DFT results

r2SCAN predicts that the (310) surface of ThMg (space group Pm-3m) has a vacuum work function of 3.30 eV.
the bands' velocities (r2SCAN, with PBEsol's spin-orbit correction) predicts that Hf2ZrN2 (space group R-3m) has a ħω_p (r2SCAN, incl. any SOC correction) of 3.30 eV.
r2SCAN+rVV10 gives the (11-20) surface of Cd5Te4S (space group P3m1) a surface energy γ of 0.31 J m⁻².
r2SCAN's bands fitted to HSE06's (with spin-orbit coupling) predicts that RuSi2 (space group Cmce) has an E_g of the adopted band structure in HSE06 with spin-orbit interaction of 1.13 eV.